First-principles data

| Compound | Symmetry | Functional | Largest lasting moment of a d shell in the paramagnet [μB] | Largest instantaneous moment of a d shell [μB] | Mass enhancement of the quasiparticles |
|---|---|---|---|---|---|
| Cu4S3O | I-42m, No. 121 | PBEsol+DMFT | 0.032 | 0.535 | 1.039 |